First-principles data

surface reaction HCOOH_ads → HCOO_ads + H_ads on Mo(321) with 1.2 × 10¹⁴ cm⁻² of preadsorbed C₆H₆, 1.67 nm² surface supercell | r2SCAN+rVV10//rev-vdW-DF2 (remark: the same calculation in rev-vdW-DF2 missed its lab check on clean surfaces' barriers; any barrier to entering the layer is left out) | apparent activation barrier, referenced to the gas-phase reactant: -1.57 eV